Simulation summary

With HISS, we obtain for V_O with 2 La replacing 2 adjacent Hf near the a-HfO2/a-SiO2 interface (1.2 Å into the amorphous HfO2 from interface 1) (remark: one site in one model; a nearby site is lower; a lower state of another sort isn't counted; the same calculation in HSE06 missed its lab check) an ε(0/-1) − E_VBM, a-HfO2 of 4.43 eV.